[non-spin-polarized r2SCAN+rVV10//rev-vdW-DF2 in VASP] dissociation step *CHCHO → *HCO + *CH on the (110) facet of Mo (remark: the same calculation in rev-vdW-DF2 missed its lab check; these minima needn't be the lowest): forward activation energy from the local minimum immediately preceding the transition state = 0.458 eV, reverse reaction barrier, Eb,rev, from the minimum reached by downhill relaxation from the TS to the product side = 1.095 eV
[r2SCAN+rVV10] non-crystalline HfO2 with 6.7 surface OH groups per square nanometer, full inhibitor layer of butylamine (bound by BuNH2 + OH* → C4H10N* + H2O), lateral cell area 1.19 nm², 4.2 molecules per square nanometre (remark: one patch of a glass that a learned potential made; the full layer is unfavourable at 200 °C and 100 Pa): highest occupied state of the slab referenced to the vacuum level = -4.71 eV, vacuum-referenced conduction band minimum (CBM) of the slab = -1.03 eV
[r2SCAN+rVV10] acetic acid adsorbed on bare amorphous InGaZnO4, molecularly adsorbed at 0.86 per nm² (remark: one small patch, and a learned potential made the glass; at best metastable, as a reacted form is lower in r2SCAN+rVV10): shortest O(adsorbate)-Zn(surface) bond length = 1.99 Å, shortest hydrogen bond (O-H···O), adsorbate H to acceptor = 1.38 Å, largest adsorption-induced change in O-H bond length = 0.122 Å, largest adsorption-induced change in C-O bond length = -0.075 Å, largest adsorption-induced change in C-H bond length = 0.005 Å
[r2SCAN+rVV10//rev-vdW-DF2] surface reaction Si3H8(ads) + Cl(ads) → SiH3SiH2SiH2(ads) + HCl(ads) on Si-terminated IrSi(011) (lattice parameters b < a < c) (remark: not checked against measurements; an adsorbate has partly split): ΔE_rxn (species adsorbed separately) = -0.86 eV
[r2SCAN] amorphous InGaZnO_x (In/Ga/Zn molar ratio 5/1/3), O atom (bonded to 2 In and 2 Zn; 2.60 Å from the defect) at interstitial H (charge -1; as a hydroxyl; nearest metals Zn at 2.3 Å, Zn at 2.6 Å, Zn at 2.6 Å, In at 2.7 Å and Ga at 3.0 Å) (remark: such values missed their lab check; a learned potential made the glass; it may ionize in a larger cell; metals trap two of the electrons, and in HSE06 such forms are almost never as stable as charge +1): ¹⁷O QCC (C_Q) = 1.55 MHz, ηQ = 0.69
[TASK] a-Al2O3 overlayer on an a-InGaZnO4 underlayer, at interface 1 (remark: one small model of the interface; the same calculation in HSE06 missed its lab check): ΔEV, EV(a-InGaZnO4) − EV(a-Al2O3) = -0.29 eV, height of the amorphous Al2O3 conduction band edge above that of amorphous InGaZnO4 = 3.94 eV
[TASK on r2SCAN+rVV10 geometries] short-circuited Pt(111)/wurtzite Al0.67Sc0.33N(0001)/Pt(111) capacitor, 8 cation planes thick, ordered alloy with zigzag chains of the rarer cation, fcc Pt strained to fit the film, abrupt single-domain model, with 1/3 N removed and 1/3 O added for each outermost cation at its top interface, at the bottom electrode (remark: the same calculation in r2SCAN+rVV10 missed its lab check; includes any change in the interface's bonding): Φn(P away from electrode) − Φn(P toward electrode) = -0.43 eV
[BEEF-vdW on rescaled rev-vdW-DF2 geometries] Rh(110) slab with a single Al-for-Rh substitution at 1.2 Å depth (remark: the same calculation in rev-vdW-DF2 missed its lab check on pure metals): ΔE_sub (Al from Al(s), Rh to Rh(s)) = -2.12 eV
[HSE06 ΔSCF on r2SCAN+rVV10 geometries] silanol-terminated SiO2 (α-cristobalite, (101) face) with 4.9 single ≡Si–OH sites per nm², C atom (in C6H17N3Sn; bonded to 3 H and N; one of 5 alike) of the adsorbed product of the step O-Sn(NMe2)3* + H → O-Sn(NMe2)2(NMeCH2)* + H2 (earlier: Sn(NMe2)4 binds at O-H and loses NMe2 as HNMe2), surface concentration Γ = 0.61 nm⁻² (remark: not checked against measurements; the product may have lower forms): ΔBE(C 1s) relative to C bound to 3 H and N in TDMASn vapor = 0.56 eV
[r2SCAN] amorphous In-Zn oxide (In:Zn = 1:1), Zn atom (bonded to 5 O; 2.94 Å from the defect) at interstitial H (charge +1; as a hydroxyl; nearest metals Zn at 2.2 Å, Zn at 2.3 Å, In at 2.4 Å, Zn at 2.8 Å and In at 2.9 Å) (remark: such values missed their lab check; a learned potential made the glass): ⁶⁷Zn quadrupole coupling constant (C_Q) = -12.9 MHz, ηQ = 0.29
[r2SCAN ΔSCF on r2SCAN+rVV10 geometries] Si(100)-2×1 surface saturated with H–Si–Si–OH dimers, all oriented the same way within a row, Cl atom (in Cl3Hf; bonded to Hf; one of 3 alike) of the adsorbed product of the step O-H* + HfCl4 → O-HfCl3* + HCl, surface concentration Γ = 0.85 nm⁻² (remark: not checked against measurements; the product may have lower forms): Cl 2p3/2 CLS vs. Hf-bonded Cl in gas-phase HfCl4 = -2.54 eV, initial-state contribution to the Cl 2p3/2 core-level shift relative to Cl bonded to Hf in gas-phase HfCl4 = -1.36 eV, Cl 2p3/2 core-level shift minus its initial-state part, relative to Cl bonded to Hf in gas-phase HfCl4 = -1.18 eV
[LAK on r2SCAN geometries] amorphous Ga-Zn oxide (Ga:Zn = 1:2), O atom (neighbours Zn at 1.95 Å (which has 3 O), Zn at 1.97 Å (4 O), Zn at 2.07 Å (4 O), Zn at 2.09 Å (4 O); 2.71 Å from the defect) at interstitial H (charge 0; as H on metal; nearest metals Zn at 1.7 Å, Zn at 1.9 Å, Ga at 2.9 Å, Zn at 3.6 Å and Ga at 3.7 Å) (remark: a learned potential made the glass; the structure isn't a minimum in HSE06; this form is never the stable one in HSE06): contact hyperfine parameter for O-17 = -34.0 MHz, smallest-magnitude ¹⁷O A-tensor principal component = -14.3 MHz, intermediate-magnitude ¹⁷O A-tensor principal component = -14.8 MHz, ¹⁷O hyperfine tensor eigenvalue of greatest magnitude = -73.1 MHz
[transition-state theory on PBEsol with r2SCAN+rVV10's prefactor] adsorbed Pt monomer on clean α-Al2O3(0001) (remark: the same calculation in r2SCAN+rVV10 missed its lab check on barriers): site-to-site jump frequency per path along the easiest direction at 25 °C = 130 s⁻¹, site-to-site jump frequency per path along the easiest direction at 100 °C = 14000 s⁻¹, site-to-site jump frequency per path along the easiest direction at 250 °C = 3.3e+06 s⁻¹, site-to-site jump frequency per path along the easiest direction at 400 °C = 6.5e+07 s⁻¹
[PBE0-D3(BJ)//ωB97X-D3(BJ)] gas-phase dissociative ionization e⁻ + TiCl(OMe)2 → Ti(OMe)2⁺ + Cl + 2 e⁻ (remark: not checked against measurements): Eth (thermochemical, 0 K) = 11.25 eV
[r2SCAN+rVV10] a single W adatom on Cu(100) with Si in a quarter of its top layer (remark: the adatom is metastable, as it's lower once it enters or rearranges the surface; functionals disagree on its spin; the added element's arrangement is assumed): energy change when the adatom swaps with a surface atom = -1.849 eV
[r2SCAN] indium gallium oxide (amorphous, 3 In per 1 Ga), H atom (of a hydroxyl; nearest O at 1.003 and 1.68 Å; its O has In at 2.13 Å (which has 6 O), In at 2.27 Å (6 O), In at 2.30 Å (6 O)) at interstitial H (charge +1; as a hydroxyl; nearest metals In at 2.5 Å, In at 2.7 Å, In at 2.7 Å, In at 2.9 Å and In at 3.0 Å) (remark: such values missed their lab check, which had only other elements; a learned potential made the glass; includes a lasting rearrangement of the glass): ²H NMR quadrupolar coupling parameter C_Q = 0.187 MHz, ηQ = 0.05
[r2SCAN-D4//ωB97X-D3(BJ)] gaseous IrOCl, name: chlorooxoiridium: Eel(S = 1) − Eel(S = 0) = 0.43 eV
[DD-PBE0 on HSE06 geometries] β-Ga2O3 (C2/m), Ni_Ga, charge -1, spin 1, on the Ga site with 6 O at a mean 2.00 Å, about Cs symmetry, nucleus: Ga with 4 O at 1.80 to 1.88 Å, 3.35 Å from the atom with the most spin, mean of 2 alike: ⁶⁹Ga quadrupole coupling constant = 19.3 MHz, spin density integrated over the atom's Voronoi cell = 0.003 electrons
[harmonic transition-state theory on rev-vdW-DF2] fragmentation of surface-bound Mo(NH2)F into surface-bound MoF and NH2 on the (001) face of beta-Mo2N terminated by molybdenum and nitrogen (remark: this method missed its lab check on barriers): decadic logarithm of the forward rate coefficient in s⁻¹ at 200 °C = 3.5, decadic logarithm of the forward rate coefficient in s⁻¹ at 300 °C = 5.3, decadic logarithm of the forward rate coefficient in s⁻¹ at 400 °C = 6.6, log10(k_rev/s⁻¹) at 300 °C, per site at unit coverages = 8.8
[r2SCAN+rVV10] Ru(0001) with an adatom, 1.57 nm² cell: electron work function = 4.77 eV
[ωB97M-V/SMD//B3LYP-D4] the fourth intermediate in the aqueous cleavage of the Si-N bond of Si(NH2)3-N(SiH3)2 (a cluster model of silicon nitride) by H3PO4 with H3O⁺, 3 further explicit waters, etchant at 1 mol/L, its parts already together, associative path; at this point: adduct: Si(central)–N(leaving) Wiberg index = 0.64, IAO partial charge of the central Si = 1.72 e, partial charge on the leaving nitrogen from intrinsic atomic orbital analysis = -1.32 e
[CCSD(T)//ωB97X-D3(BJ)] gas-phase reaction e + SiCl2(NH2)2 → SiCl(NH2)2 + Cl⁺ + 2e (remark: not checked against measurements): Eth (thermochemical, 0 K) = 17.85 eV
[PBEsol+SOC + Landauer transport] asymmetric 33.6° grain boundary (-2 -13 5)/(-3 -3 2) (Σ33) in fcc Ir (remark: the same calculation in r2SCAN missed its lab check): AR = 0.693 fΩ m², electron reflection coefficient R (mean), (-2 -13 5) side incidence = 57.9 %, electron reflection coefficient R (mean), (-3 -3 2) side incidence = 55.5 %, specific Landauer conductance (per unit area) = 0.8189 ×10¹⁵ S/m²
[PBE0-D3(BJ)//ωB97X-D3(BJ)] the gas-phase dissociative electron attachment e⁻ + GaH3(AsH3) → GaH2(AsH3)⁻ + H (remark: not checked against measurements): Eth (thermochemical, 0 K) = 2.21 eV